Calculated properties

The point defect H_i in rutile titanium(IV) oxide (P42/mnm) was studied in HSE06 hybrid DFT (remark: a further charge may be stable; not checked against measurements), where its highest stable charge state equals 1 e and its lowest thermodynamically stable charge state equals 0.00 e. Within r2SCAN+rVV10, monoclinic P21/c HfO2 co-doped with In (6.25%) and Nb (6.25%) on the cation sublattice (zero external stress, random alloy modelled by one Hf28In2Nb2O64 SQS) is found to have a crystallographic density of 9.765 g/cm³ and an effective polar phonon frequency ω_eff of 340 cm^-1. Within harmonic transition-state theory on r2SCAN+rVV10//rev-vdW-DF2, the reaction Ru(C2H5)Cp(CO)2* + O* → Ru(C2H4)Cp(CO)2* + OH* on Ru(10-15) (remark: the same calculation in rev-vdW-DF2 missed its lab check on barriers) is found to have a log10 of the site-normalized forward rate constant in s⁻¹ at unit coverages, 200 °C of -9.5, a log10 of the site-normalized forward rate constant in s⁻¹ at unit coverages, 300 °C of -5.7, a log10 of the site-normalized forward rate constant in s⁻¹ at unit coverages, 400 °C of -3.0 and a log10 of the reverse rate coefficient in s⁻¹ per surface site at 300 °C, for unit coverages of the reacting species of -18.8. The (Al_Si + Au_Si) complex in diamond cubic elemental silicon (Fd-3m) (charge -1, spin 1/2, about Cs symmetry, nucleus: Si with 4 Si at 2.35 to 2.37 Å, 2.36 Å from the atom with the most spin, mean of 2 alike) was studied in DD-PBE0 on HSE06 geometries, where its Voronoi spin population of the atom equals 0.037 electrons. Within harmonic transition-state theory on rev-vdW-DF2, the reaction star-C4* → CCC* + C* on Al-terminated Al3Ti(110) (star-C4: three bare carbon atoms around a fourth) (remark: this method missed its lab check on barriers) is found to have a log10 of the forward rate constant in s⁻¹ at 200 °C of 3.4, a log10 of the forward rate constant in s⁻¹ at 300 °C of 5.2, a log10 of the forward rate constant in s⁻¹ at 400 °C of 6.5 and a log10 of the reverse rate coefficient in s⁻¹ per surface site at 300 °C, for unit coverages of the reacting species of -3.6. An In atom (neighbours O at 2.10, 2.15, 2.18, 2.18, 2.25 and 2.39 Å; nearest metal Ga at 3.07 Å; 4.1 Å from the defect) at an O vacancy holding one H (charge 0; as H on metal; the missing O was bonded to 1 In and 2 Ga; nearest metals In at 2.0 Å, Zn at 2.2 Å, In at 3.1 Å, Ga at 3.2 Å and Ga at 3.2 Å) in amorphous oxide with a metal composition of In:Ga:Zn = 2:3:1 was studied in LAK on r2SCAN geometries (remark: not checked against measurements; a learned potential made the glass; the isotropic part lacks core polarization; this form is never the stable one in HSE06), where its ¹¹⁵In isotropic hyperfine coupling constant equals 205 MHz, its A_min(¹¹⁵In) (hyperfine principal value of smallest magnitude) equals 199 MHz, its principal value of A(¹¹⁵In) with the second-largest magnitude equals 200 MHz and its largest-magnitude principal value of the ¹¹⁵In hyperfine tensor equals 215 MHz. An O atom (bonded to 2 Ga and 1 Zn; 3.26 Å from the defect) (the lower in coupling of 2 such) at an O vacancy (charge +2; the missing O was bonded to 3 Ga; nearest metals Ga at 2.4 Å, Ga at 2.5 Å, Ga at 2.6 Å, Ga at 2.8 Å and Zn at 3.0 Å) in amorphous Ga-Zn oxide (Ga:Zn = 2:1) was studied in LAK on r2SCAN geometries (remark: such values missed their lab check; a learned potential made the glass; includes a lasting rearrangement of the glass), where its ¹⁷O quadrupolar coupling constant C_Q equals 3.03 MHz. An O atom (bonded to 3 In and 1 Zn; 2.66 Å from the defect) at interstitial H (charge -1; as a hydroxyl; nearest metals In at 2.4 Å, In at 2.5 Å, In at 2.9 Å, Ga at 2.9 Å and Ga at 3.3 Å) in amorphous In-Ga-Zn oxide (In:Ga:Zn = 3:1:1) was studied in LAK on r2SCAN geometries (remark: such values missed their lab check; a learned potential made the glass; metals trap two of the electrons, and in HSE06 such forms are almost never as stable as charge +1), where its ¹⁷O quadrupolar coupling constant C_Q equals 3.13 MHz. H2S adsorbed on the hydroxylated (10-10) surface of wurtzite ZnO carrying 3.0 terminal OH, 3.0 bridging OH and 3.0 H2O per nm² (coverage 0.75 per nm², reacted: split into SH (on Zn) and H (on O), 1 S-H bond opened) was studied in r2SCAN+rVV10 (remark: not checked against measurements; other products may be lower), where its reactive adsorption energy relative to the gas-phase molecule (negative = exothermic) equals -0.69 eV. Within r2SCAN meta-GGA, a Zn atom (bonded to 4 O; to 5 O without the defect; 2.57 Å from the defect) at an O vacancy (charge +2; the missing O was bonded to 1 Ga and 3 Zn; nearest metals Ga at 2.3 Å, Zn at 2.6 Å, Zn at 3.1 Å, Zn at 3.5 Å and Ga at 3.6 Å) in a-InGaZnO4 at a low density of 5.53 g/cm³ (remark: such values missed their lab check; a learned potential made the glass) is found to have a C_Q(⁶⁷Zn) of 40.2 MHz and an asymmetry parameter η of the electric field gradient tensor of 0.88. Within PBE0-D3(BJ) on r2SCAN+rVV10 geometries, the reaction Si-O + H2 → Si-H + H-O of one molecule with one Si-O bond in phosphosilicate glass with one P to eight Si (modelled as Si32P4O74) (at one 1.63 Å bond picked for a low transition state, with the attacked Si bonded to 4 O, and the leaving O to 2 Si at an angle of 127° to the bond) (remark: the glass is a bond-switching model) is found to have a calculated supercell bandgap at the Γ point prior to insertion of the molecule of 7.93 eV, a calculated HOMO–LUMO gap of the reactant-complex cell at Γ of 7.97 eV, a calculated supercell bandgap at the Γ point in the transition state of 7.74 eV and a calculated Γ-point band gap of the product supercell of 7.79 eV. Within rev-vdW-DF2, surface-bound SiHCl3 on silicon-terminated tetragonal MoSi2(112) is found to have a max. Cl-Si bond length (adsorbate) of 2.05 angstrom and an intra-adsorbate Si–H bond length of 1.48 angstrom. Within HSE06 on r2SCAN geometries, the antiphase boundary with (110) as its boundary plane in cubic AlN (aluminium nitride) (F-43m) (with an in-plane translation away from the ideal structure) (remark: not checked against measurements) is found to have a fault energy per unit area of 6199 mJ/m². bond scission in adsorbed SiHI yielding SiI* + H* on the Si/Ti-terminated (131) plane of the C54 polymorph of TiSi2 (Miller indices for a < b < c) was studied in rev-vdW-DF2, where its Si–H distance in the transition state, breaking bond equals 2.06 angstrom, its imaginary frequency of the transition state (magnitude, rigid slab) equals 648 cm^-1, its net Bader charge of the adsorbate at the transition state equals -0.77 e and its E_ZPE(TS) − E_ZPE(IS) equals -0.06 eV. The reaction Si2H6(g) → Si2H5* + H* (dissociative adsorption; Si2H5 goes to the Si atom and H to the As atom) at the two atoms of one dimer (bare Si and bare As) on clean (001) surface of silicon with 2×1 periodicity (A = 2.36 nm² per surface cell) was studied in r2SCAN+rVV10 (remark: this method missed its lab check on barriers; a lower path may exist; its electronic state is in doubt), where its reverse barrier equals 1.70 eV. Within HSE06 + one-dimensional multiphonon theory, the point defect Si_Hf in baddeleyite-type hafnium(IV) oxide (total magnetization (μB): 0 for q = 0, 1 for q = -1, metastable minimum for q = 0) (remark: one vibration describes it poorly; from an extrapolated curve; such values missed their lab check badly, and real capture can be far faster) is found to have an electron capture cross-section σn at 300 K via direct multiphonon emission, defect charge q = 0 before capture of 9.9e-20 cm², an electron capture cross-section σn at 150 K via direct multiphonon emission, defect charge q = 0 before capture of 7.4e-24 cm², an electron capture cross-section σn at 450 K via direct multiphonon emission, defect charge q = 0 before capture of 3.9e-18 cm², an electron capture coefficient Cn at 300 K by direct multiphonon capture, initial charge state 0 of 9.3e-13 cm³/s and an apparent activation energy for thermally activated electron capture, from σn(T) near 300 K, capture at charge 0 of 0.28 eV. Within ωB97X-D3(BJ), gaseous CrS2⁺ (quartet, rearranged, cation of: chromium disulfide) is found to have an ω_harm (mode 1 of 3, numbered by increasing wavenumber) of 314 cm^-1, an ω_harm (mode 2 of 3, numbered by increasing wavenumber) of 350 cm^-1 and an ω_harm (mode 3 of 3, numbered by increasing wavenumber) of 678 cm^-1. Within r2SCAN+rVV10, the band of the Hf-O stretch of OH bonded to Hf (mixed with the Zr-O stretch of O bonded to Hf and Zr; one mode per cell) at the reacting site after the step Hf-O-H* + ZrCl4 → Hf-O-ZrCl3* + HCl (earlier: HfCl4 binds at O-H and loses Cl as HCl, then H2O replaces the grafted group's Cl with OH, releasing HCl (three times)) on α-cristobalite SiO2(101) with 4.9 single silanols per nm² (1.6 nm² cell) (remark: not checked against measurements; the product may have lower forms) is found to have an IR intensity per cell with the field normal to the surface of 12 km/mol. Within r2SCAN+rVV10, the reaction ZrCl4 → ZrCl3* + Cl* on NH2/NH-terminated amorphous Si3N4 (4.3 NH2/nm², 4.3 NH/nm²) (A = 1.16 nm² per cell) (remark: one patch of a glass that a learned potential made; the slab has a lower form) is found to have a Cl–Si separation at the saddle point for the bond that forms of 2.42 angstrom, a N–Si separation at the saddle point for the bond that breaks of 2.73 angstrom and a minimum possible magnitude of the transition state's imaginary frequency of 147 cm^-1. Within RPBE//rev-vdW-DF2, hexagonal WAl5(10-11) surface (P6322) (outer planes as cut: Al/Al/Al/Al at depths of 0.0/0.3/0.6/1.0 Å, number 2 by rising energy of 3 such terminations, which differ deeper down) (remark: not checked against measurements) is found to have a surface energy γ (at mid-range chemical potentials) of 1.4 J m⁻². Within PBEsol on HSE06 geometries, the model's 2 Si atoms bonded to three N and one H in the amorphous Si3N4 in a stack of Si3N4/GaN (polar faces) (remark: atoms' shifts narrowly missed their lab check; one small model of the interface; the frozen core made Si's shifts 12% too large in test molecules) is found to have an average initial-state silicon 2p core-level binding energy shift with respect to the mean line position within the amorphous Si3N4 of -0.45 eV, a min. initial-state Si 2p CLS (vs. a-Si3N4 interior average) of -0.72 eV and a maximum initial-state Si 2p core-level shift relative to the mean line inside the amorphous Si3N4 of -0.18 eV. Yb-doped tetragonal (P42/nmc) HfO2 with Yb on 6.25% of cation sites and compensating vacancies on 1.56% of O sites (zero external stress, random alloy modelled by one Hf30Yb2O63 SQS) was studied in r2SCAN+rVV10 (remark: not checked against measurements), where its mean high-frequency relative permittivity equals 4.72. The point defect C_Ge in zinc-blende GeSi (ordered host, 1×10²⁰ defects per cm³ in charge state 0) was studied in PBEsol (partly with r2SCAN force constants) + T-matrix and Boltzmann transport (remark: the same calculation in r2SCAN missed its lab check; the real, disordered material conducts heat much less well), where its kL (T = 300 K, boundary scattering length 20 nm) equals 7.10 W/(m K), its kL (T = 300 K, boundary scattering length 100 nm) equals 15.2 W/(m K) and its kL (T = 300 K, boundary scattering length 1000 nm) equals 33.4 W/(m K). Within r2SCAN+rVV10//rev-vdW-DF2, the surface reaction PtCl2* → PtCl* + Cl* on the Si-terminated PtSi(011) surface (axes b < a < c) (remark: the same calculation in rev-vdW-DF2 missed its lab check; the surface itself rearranges) is found to have a forward activation barrier from the adsorbed reactant of 0.49 eV.